First-principles data

Within r2SCAN, ScZrTi (space group P$\bar{6}$m2) is found to have a spectral position of the reflectivity minimum of 400 nm and a R$_{min}$ at the reflectivity dip of 53 %. Within r2SCAN, IrZnGe$_2$ (space group Cmcm) is found to have a spectral position of the reflectivity minimum of 460 nm and a R$_{min}$ at the reflectivity dip of 46 %. Sc2TiPd3 (space group Cmmm) was studied in r2SCAN, where its spectral position of the reflectivity minimum equals 390 nm and its R$_{min}$ at the reflectivity dip equals 32 %. NiPtAl$_2$ (space group P4/mmm) was studied in r2SCAN, where its spectral position of the reflectivity minimum equals 600 nm and its R$_{min}$ at the reflectivity dip equals 39 %. Within r2SCAN, Sr5Mg4Ag (space group P4/mmm) is found to have a spectral position of the reflectivity minimum of 670 nm and a R$_{min}$ at the reflectivity dip of 46 %. Y5Ir4Cu (space group P4/mmm) was studied in r2SCAN, where its spectral position of the reflectivity minimum equals 410 nm and its R$_{min}$ at the reflectivity dip equals 32 %. Within r2SCAN, Co$_2$MoGa (space group P4/mmm) is found to have a spectral position of the reflectivity minimum of 550 nm and a R$_{min}$ at the reflectivity dip of 51 %. Within r2SCAN, BaAuSn$_2$Ge (space group I4mm) is found to have a spectral position of the reflectivity minimum of 690 nm and a R$_{min}$ at the reflectivity dip of 56 %.